Simulation summary

According to r²SCAN+rVV10, a C atom (in C4H11O3Si; bonded to 3 H and C; one of 2 alike) of the adsorbed product of the step O-Si(OEt)3* + H2O → O-Si(OH)(OEt)2* + EtOH (earlier: Si(OEt)4 binds at O-H and loses OEt as EtOH) on hydroxylated m-HfO2(-111) slab with 2.3 singly coordinated and 2.3 bridge-bonded OH groups per nm² of surface (coverage 0.76 per nm²) (remark: the product may have lower forms) has a C–H bond length of 1.09 Å, an interatomic distance between bonded C atoms of 1.51 Å and a Δz above the uppermost heavy atom of the adsorbate-free surface of 2.2 Å.
According to PBEsol on HSE06 geometries, a molybdenum-on-germanium substitution in rutile GeO2 (charge 0, spin 1, about D2h symmetry, nucleus: Mo with 6 O at 1.97 to 1.99 Å, part of the defect and with the most spin) (remark: transition-metal guests' couplings missed their lab check; the orbital term is left out, and may be large) has an A_iso(⁹⁵Mo) of 46.8 MHz and a molybdenum-95 axial hyperfine coupling b (A∥ = a + 2b) of -13.3 MHz.
According to HSE06 on r²SCAN geometries, a Zn atom (neighbours O at 1.95, 2.02 and 2.03 Å; H at 1.75 Å; nearest metal In at 2.93 Å; 1.74 Å from the defect) at an O vacancy holding one H (charge -1; as H on metal; the missing O was bonded to 1 In and 3 Zn; nearest metals Zn at 1.7 Å, Zn at 1.9 Å, In at 2.0 Å, Zn at 2.1 Å and Zn at 3.3 Å) in amorphous In-Ga-Zn oxide (In:Ga:Zn = 3:1:2) (remark: such values missed their lab check; a learned potential made the glass; it may ionize in a larger cell; metals trap two of the electrons, and in HSE06 such forms are almost never as stable as charge +1) has a ⁶⁷Zn NMR quadrupolar coupling parameter C_Q of -16.0 MHz and a quadrupole asymmetry parameter η of 0.82.
According to LAK with a full core hole on r²SCAN geometries, the O atom (of those within 4 Å) whose 1s level changes most at an O vacancy (charge 0) in amorphous In-Ga-Zn oxide (In:Ga:Zn = 1:4:1) (remark: such values missed their lab check; a learned potential made the glass; some sites may ionize in a larger cell; some sites include a lasting rearrangement of the glass) has an O K-edge onset (σ = 0.25 Mb, 1 eV broadening, calibrated to expt. ZnO peak, avg. of 32 sites) of 532.07 eV, an O K-edge onset (σ = 0.25 Mb, 1 eV broadening, calibrated to expt. ZnO peak, min. of 32 sites) of 531.30 eV, a 32-site maximum of the O K-shell photoabsorption threshold E_th (0.25 Mb crossing, 1 eV smearing, calibrated to the experimental ZnO peak position) of 533.19 eV, a site-to-site variation in the oxygen K-edge onset (1σ, 32 sites) of 0.48 eV, a mean O K-edge NEXAFS onset of the 8 sites having 3 Ga as bonded neighbours (threshold of 0.25 Mb, spectra broadened by 1 eV and calibrated to the experimental peak of ZnO) of 532.53 eV and an O K-edge XANES onset at 0.25 Mb (mean of the 8 sites with 1 In and 2 Ga nearest neighbours, broadened by 1 eV, energy scale aligned to the measured ZnO peak) of 532.04 eV.
At the r²SCAN ΔSCF on r²SCAN+rVV10 geometries level, a C atom (bonded to 3 H and N; C-N 1.45 Å; one of 4 alike) of intact adsorbed ZrCp(NMe2)3 on Ir(111), with a quarter layer of O in fcc hollows (2×2) (coverage 0.98 per nm²) (remark: not checked against measurements; the hole is probably overscreened in this small cell; a charge-transfer final state, so the main line may lie higher) shows a C 1s BE shift (adsorbate-free surface WF added, ref. C bonded to 3 H and N in ZrCp(NMe2)3 gas) of 0.19 eV.
At the BEEF-vdW on rescaled rev-vdW-DF2 geometries level, atomic nitrogen incorporated interstitially just below the Si-terminated (011) facet of PtSi (axes b < a < c, 1.3 N atoms/nm², most stable site up to 2.37 Å deep) (remark: the same calculation in rev-vdW-DF2 missed its lab check on pure metals; a whole plane shifted sideways, so it may depend on the slab's size) shows a reaction energy ΔE for NH3(g) → absorbed N + 3/2 H2(g) (ΔE < 0 exothermic) of 2.00 eV.
At the GGA-PBEsol level, the band of the antisymmetric Hf-Cl stretch of Cl bonded to Hf (one mode per cell) at the reacting site before the step O-HfCl3* + tBuOH → O-HfCl2(OtBu)* + HCl (earlier: HfCl4 binds at O-H and loses Cl as HCl) on OH-terminated α-cristobalite SiO2(101) with 4.9 single Si-OH groups per nm² (1.6 nm² cell) (remark: not checked against measurements; less sure, as it couples to atoms that were held) shows a per-cell infrared absorption intensity for light polarized normal to the surface of 4.8 km/mol.
According to HSE06 hybrid DFT, a zinc-on-indium substitution in bixbyite In2O3 (on the In site with 6 O neighbours at a mean 2.19 Å, net spin 2 μB at charge +1 and 1 μB at charge 0) (remark: the same atoms are lower as another defect; from an extrapolated curve; such barriers missed their lab check, and real ones can be far lower) has a classical barrier for electron capture at charge state +1 (configuration-coordinate diagram) of 0.21 eV.
At the transition-state theory on rev-vdW-DF2//r²SCAN+rVV10 level, the etch step (*Si)(*SiH)SiI2 → the surface without it + SiI2(g) (SiI2 leaving; once the site has reacted with 1 HI) on hydrogen-terminated silicon (110) with one Si-H bond per top-layer atom (1.25 nm² cell) (remark: r2SCAN+rVV10 missed its lab check on barriers; its electronic state is in doubt) shows a lg(k/s⁻¹) for surmounting the energy barrier at 25 °C of -4.7, a lg(k/s⁻¹) for surmounting the energy barrier at 250 °C of 3.3 and a lg(k/s⁻¹) for surmounting the energy barrier at 600 °C of 7.6.
According to LAK on r²SCAN geometries, an O atom (bonded to 1 In and 3 Zn at 1.87 to 2.16 Å) in a-InGaZnO (In:Ga:Zn = 1:1:2) (defect-free, quenched sample 7) (remark: such values missed their lab check; a learned potential made the glass) has a NQCC C_Q for ¹⁷O of 1.87 MHz.
At the r²SCAN+rVV10//rev-vdW-DF2 level, CH3CH(CH2)CH3 on η2-CuAl(001), Al/Cu termination, axes chosen so that b < c < a (remark: the same calculation in rev-vdW-DF2 missed its lab check) shows a formation energy referenced to gas-phase CH4 and H2 of 2.00 eV.
At the DD-RSH-CAM level, a rhodium-on-zirconium substitution in zircon-type ZrSiO4 shows a nearest-neighbor Rh-O distance (charge state -2) of 2.16 Å, a distance of the Rh atom from the lattice site, charge -2 of 0.16 Å, a nearest-neighbor Rh-O distance (charge state -3) of 2.26 Å and a distance of the Rh atom from the lattice site, charge -3 of 0.34 Å.